amorphous In-Zn oxide (In:Zn = 1:3), O atom (bonded to 1 In and 3 Zn; 2.80 Å from the defect) at interstitial H (charge -1; as H on metal; nearest metals Zn at 1.7 Å, Zn at 1.7 Å, Zn at 2.6 Å, In at 3.0 Å and Zn at 3.1 Å) by DFT-r2SCAN (remark: not checked against measurements; a learned potential made the glass; usually not the lowest form at this charge; includes a lasting rearrangement of the glass; without the cell's charged background, about 0.2 eV higher per unit of positive charge; with the core hole its sign may differ) -> O 1s binding energy shift in the initial-state approximation, relative to the O mean in the pristine film -0.05 eV, initial-state chemical shift of the O 1s XPS binding energy from the same atom's defect-free value 0.23 eV
SiIOH on Si-terminated tetragonal WSi₂(112) by rev-vdW-DF2 -> shortest bond from adsorbate Si to surface Si 2.29 Å, d_min(Si–W), adsorbate Si to surface W 2.52 Å, O–H bond length in the adsorbate 0.97 Å, O–Si bond length in the adsorbate 1.66 Å, Si–I bond length in the adsorbate 2.52 Å
polar orthorhombic (Pca21) HfO2 with Mg on 3.12% of the cation sites and compensating vacancies on 1.56% of the O sites, (001) film at 0% biaxial strain, one quasi-random Hf31MgO63 cell, uniform polarization reversal with the polar and spacer layers swapping roles by DFT-PBEsol (remark: not checked against measurements) -> polarization switching barrier 50.4 meV per formula unit, energy difference between the reversed and initial states at fixed dopant positions 18.2 meV per formula unit, spontaneous polarization Ps (half the switched charge along c) 51.4 μC/cm2
gaseous Ru(allyl)I(CO)3⁻, doublet, rearranged, anion of: (allyl)tricarbonyliodoruthenium by ωB97X-D3(BJ) -> shortest ruthenium–carbon distance 1.871 Å, Ru–I separation 2.724 Å
dissociation step *SiCl₂CH₃ → *CH₃ + *SiCl₂ on the (0001) facet of Ru by harmonic transition-state theory on rev-vdW-DF2 (remark: this method missed its lab check on barriers) -> log₁₀ of the forward rate constant kf (s⁻¹) at 200 °C 5.0, log₁₀ of the forward rate constant kf (s⁻¹) at 300 °C 6.3, log₁₀ of the forward rate constant kf (s⁻¹) at 400 °C 7.2, lg(k_rev/s⁻¹) at 300 °C, site-normalised, unit coverages 5.2
perovskite SrTiO₃ with 1 Ti replaced by Zr in a supercell of 4 formula units, (001) film clamped to the lattice of SrMoO3, space group P1, pseudocubic axes a ≤ b by PBEsol on r²SCAN+rVV10 geometries (remark: not checked against measurements; for one orientation of the dopants) -> average strontium Born charge along a 2.52 e, average Z*bb(Sr) 2.52 e, average c-axis Born charge of strontium 2.58 e, average zirconium Born charge along a 6.46 e, average Z*bb(Zr) 6.47 e, average c-axis Born charge of zirconium 6.54 e
Σ67 (972) CSL boundary with symmetric tilt about [1̄11] in FCC aluminum by RPBE (remark: the same calculation in r2SCAN missed its lab check) -> γGB 0.466 J m-2
second transition state in the aqueous oxidation of the In-N bond of InCl2(H2O)-NH2 (a cluster model of InN) by H2O2, 3 further explicit waters, etchant at 1 mol/L, multistep oxidation; at this point: In-O forms, N-O forms, In-N breaks and O-O breaks by ωB97M-V/SMD//B3LYP-D4 (remark: probably too high, as this functional overestimates saddles with a long O-O bond) -> IAO atomic charge at the In centre 1.34 e, net atomic charge of the leaving N from IAO population analysis -0.73 e, In-O Wiberg bond order (forming bond) 0.24
gaseous Zn(NiPr2), name: (diisopropylamido)zinc by binary-encounter-Bethe (BEB) theory on Hartree-Fock orbitals with an ωB97M-V threshold (remark: not checked against measurements) -> Maxwellian-averaged ionization rate coefficient at an electron temperature of 2 eV 9.1e-16 m³/s, Maxwellian-averaged ionization rate coefficient at an electron temperature of 3 eV 5.4e-15 m³/s, Maxwellian-averaged ionization rate coefficient at an electron temperature of 5 eV 3e-14 m³/s, Maxwellian-averaged ionization rate coefficient at an electron temperature of 10 eV 1.5e-13 m³/s
bond cleavage in Ta(NH₃)Cl* yielding Ta(NH₂)Cl* + H* on ε-TaN(101̄1) terminated by N atoms by r²SCAN+rVV10//rev-vdW-DF2 (remark: the same calculation in rev-vdW-DF2 missed its lab check) -> barrier height from the adsorbed reactant to the transition state 0.55 eV
gaseous La(iPrCp)3 by PBE0-D3(BJ) -> minimum La-C distance from the central atom to a ligand 2.791 Å, max. La-C bond length (central atom to ligand) 2.870 Å, intrinsic atomic orbital (IAO) charge of the central La atom 1.09 e, Bader charge of the central La atom 1.86 e
helium–aluminum neutral-atom pair in isolation, lowest electronic state found, relative to the separate atoms by scalar-relativistic CCSD(T) (remark: not checked against measurements) -> V(r = 0.05 Å) 5441.0 eV, V(r = 0.07 Å) 3502.8 eV, V(r = 0.1 Å) 2114.5 eV, V(r = 0.125 Å) 1497.2 eV, V(r = 0.15 Å) 1105.6 eV, V(r = 0.2 Å) 658.7 eV
TiN(100) (clean surface), reaction Zr(NMe2)4 → C8H23N4Zr* + H* (by C-H scission, on the surface's metal atoms; Zr(NMe2)4 = tetrakis(dimethylamido)zirconium) at a full inhibitor layer of butanethiol (bound by BuSH → C4H9S* + ½ H2; 5.6 per nm²), 1.78 nm² cell, gas at 10 Pa by transition-state theory on r²SCAN+rVV10 (remark: not checked against measurements; from a constrained structure, not a true saddle; the inhibitors move aside, over an unknown barrier; the reference layer relaxed to a lower form; with estimated vibrations) -> Ea(from adsorbed state, 250 °C) in the Arrhenius rate law 4.61 eV, log10 of the pre-exponential factor for the reaction from the adsorbed state in s⁻¹ at 250 °C 7.4, decadic logarithm of the rate coefficient in s⁻¹ for reaction out of the adsorbed state at 250 °C -37.0, log10 of the reaction probability at 250 °C -51.7
monoclinic ZrO2 (P21/c), F on O's site, on the 4e site with 3 Zr + 1 O neighbours at a mean 2.21 Å by r²SCAN with HSE06 band edges (remark: a further charge may be stable; this method missed its lab check) -> highest stable defect charge state 1 e, lower end of the stable charge-state range 0.00 e
reaction Rh(CH2CHCHCH)(Cp)* → Rh(Cp)* + CH2CHCHCH* on Rh(111) by rev-vdW-DF2 (remark: this method missed its lab check) -> barrier height from the adsorbed reactant to the transition state 0.17 eV
CsCl-type RuSi (Pm-3m) by RPBE//rev-vdW-DF2 -> ΔHf -0.60 eV per atom [expt.: RuSi (phase not stated): formation enthalpy = -67 kJ/mol (298 K)]
gaseous SnCl2(PMe3), name: dichloro(trimethylphosphine)tin by ωB97M-V//ωB97X-D3(BJ) -> Sn(5p) character of the attached electron's orbital at the anion's equilibrium geometry 84 %, Cl(3p) character of the attached electron's orbital at the anion's equilibrium geometry 8 %, RMS orbital radius of the additional electron in the relaxed negative ion 2.1 Å
reactant complex of the gas-phase oxidative addition Ru(C2H5)Cp(CO) + NH3 → RuH(C2H5)(NH2)Cp(CO), singlet by ωB97M-V//ωB97X-D3(BJ) (remark: not checked against measurements) -> enthalpy relative to the separated reactants at 298 K -52.1 kJ mol⁻¹
α-cristobalite SiO2(101) with 4.9 single silanols per nm², etch step (*O)3Zr(OH) + HCl(g) → (*O)3ZrCl + H2O(g) (HCl replacing OH; Zr in place of the reacting Si atom), 1.63 nm² cell by HSE06-D3(BJ)//r²SCAN+rVV10 (remark: the saddle covers only a later part of the step; the saddle may be that of another motion) -> calculated thin-slab energy gap at the reaction saddle point, taking surface states into account 7.06 eV
hydroxylated monoclinic HfO₂(1̄11) with 2.3 terminal and 2.3 bridging OH/nm², reaction O-H* + SiMe3(OEt) → O-SiMe3* + EtOH (first ligand exchange), 1.31 nm² cell by rev-vdW-DF2//r²SCAN+rVV10 (remark: not checked against measurements; other bonds change too) -> energy of the separated products relative to the separated reactants -0.20 eV, energy change from separated reactants to products still adsorbed on the surface -0.97 eV, energy needed to release the adsorbed product into the gas phase 0.77 eV
Mo(321) slab with a NH₃ adsorbate layer, 1.11 nm² cell by RPBE//rev-vdW-DF2 (remark: a forced packing, past saturation) -> average chemisorption or physisorption energy per adsorbate at 10.8 per nm², negative if bound 0.14 eV
amorphous In-Ga-Zn oxide (In:Ga:Zn = 4:2:3), Zn atom (bonded to 4 O; 2.44 Å from the defect) at interstitial H (charge +1; as a hydroxyl; nearest metals Zn at 2.3 Å, Zn at 2.4 Å, Zn at 2.4 Å, In at 2.5 Å and Ga at 3.0 Å) by LAK on r²SCAN geometries (remark: such values missed their lab check; a learned potential made the glass) -> ⁶⁷Zn quadrupole coupling constant (C_Q) -17.2 MHz
lithium–molybdenum neutral-atom pair in isolation, lowest electronic state found, head-on collision, by centre-of-mass energy by scalar-relativistic CCSD(T) (remark: not checked against measurements) -> apsis of the collision at 10 eV 1.242 Å, apsis of the collision at 30 eV 0.978 Å, apsis of the collision at 100 eV 0.711 Å, apsis of the collision at 300 eV 0.501 Å, apsis of the collision at 1000 eV 0.3165 Å, apsis of the collision at 3000 eV 0.1823 Å
intermediate in the aqueous cleavage of the Si-Si bond of SiH(GeH3)2-SiH3 (a cluster model of SiGe) by water, 3 further explicit waters, in pure water, direct path with no adduct; at this point: with the bond broken and a new group on the center by ωB97M-V/SMD//B3LYP-D4 -> IAO atomic charge at the Si centre 0.73 e, net atomic charge of the leaving Si from IAO population analysis -0.21 e, Wiberg bond order of the new Si–O bond 0.73